Simulation summary

Task: estimate the r²SCAN with independent particles and HSE06's gap result for KAg₂PS₄ [I4̄2m, No. 121] (gap: HSE06, wavelength: 1064, thickness: 500).
Answer: high-frequency dielectric constant ε_∞ in the independent-particle approximation 5.28

Q: What does r²SCAN+rVV10 with independent particles and HSE06's gap give for Sr(N₃)Cl [P2₁/m, No. 11] (gap: HSE06, wavelength: 589, thickness: 500)?
A: The high-frequency dielectric constant ε_∞ in the independent-particle approximation is 3.51.

Task: estimate the r²SCAN with independent particles and HSE06's gap result for CsBeAs [Imma, No. 74] (gap: HSE06, wavelength: 589, thickness: 500).
Answer: high-frequency dielectric constant ε_∞ in the independent-particle approximation 5.68

Task: estimate the r²SCAN+rVV10 with independent particles and HSE06's gap result for KGa2AsSe2 [P-4m2].
Answer: high-frequency dielectric constant ε_∞ in the independent-particle approximation 6.74, spread in the absorption edge across light polarizations 0.50 eV, theoretical maximum solar cell efficiency for a film 500 nm thick 23.7 % and optical absorption coefficient α at 589 nm 1.92 per μm

Task: estimate the r²SCAN with independent particles and optB86b-vdW's gap result for tin monoxide [Pca2₁, No. 29].
Answer: high-frequency dielectric constant ε_∞ in the independent-particle approximation 6.74 and spread in the absorption edge across light polarizations 0.18 eV

Q: What does r²SCAN+rVV10 with independent particles and HSE06's gap give for ThZrBr₈ [C2, No. 5]?
A: The high-frequency dielectric constant ε_∞ in the independent-particle approximation is 3.94, the Abbe no. is 17.9, the spread in the absorption edge across light polarizations is 0.06 eV, the theoretical maximum solar cell efficiency for a film 500 nm thick is 0.2 % and the optical absorption coefficient α at 589 nm is 0.00 per μm.

Task: estimate the r²SCAN+rVV10 with independent particles and HSE06's gap result for K2SnTe5 [I4/mcm].
Answer: high-frequency dielectric constant ε_∞ in the independent-particle approximation 14.26, spread in the absorption edge across light polarizations 0.11 eV, theoretical maximum solar cell efficiency for a film 500 nm thick 27.0 % and optical absorption coefficient α at 589 nm 45.63 per μm

Task: estimate the r²SCAN+rVV10 with independent particles and r²SCAN+rVV10's gap result for Na₂MgCdP₂ [Ibam, No. 72].
Answer: high-frequency dielectric constant ε_∞ in the independent-particle approximation 7.91 and spread in the absorption edge across light polarizations 0.36 eV

Task: estimate the r²SCAN+rVV10 with independent particles and r²SCAN+rVV10's gap result for MgSnP2 [I-42d].
Answer: high-frequency dielectric constant ε_∞ in the independent-particle approximation 8.69 and spread in the absorption edge across light polarizations 0.09 eV

Q: What does r²SCAN+rVV10 with independent particles and r²SCAN+rVV10's gap give for NaMgSb [P4/nmm]?
A: The high-frequency dielectric constant ε_∞ in the independent-particle approximation is 8.49 and the spread in the absorption edge across light polarizations is 0.35 eV.

Q: What does r²SCAN with independent particles and HSE06's gap give for BaCu₂O₂ [I4₁/amd, No. 141]?
A: The high-frequency dielectric constant ε_∞ in the independent-particle approximation is 5.00, the spread in the absorption edge across light polarizations is 0.70 eV, the theoretical maximum solar cell efficiency for a film 500 nm thick is 7.2 % and the optical absorption coefficient α at 589 nm is 0.00 per μm.

Q: What does r²SCAN+rVV10 with independent particles and r²SCAN+rVV10's gap give for MgIn2Te4 [I-42m]?
A: The high-frequency dielectric constant ε_∞ in the independent-particle approximation is 8.29 and the spread in the absorption edge across light polarizations is 0.27 eV.